Calculated properties

reaction [RuO(OH)₄] + C₃H₄O₄ ⇌ [RuO₂(C₃H₃O₄)(OH)(H₂O)] + H₂O in aqueous solution, ligand, in any protonation state: malonate | LC-ωPBE-D3(BJ)/SMD//B3LYP-D4 with no outer waters (remark: not checked against measurements, and ωB97M-V/SMD's mean absolute error on binding constants is 9.3 log units) | log10 equilibrium constant (25 °C): 0.6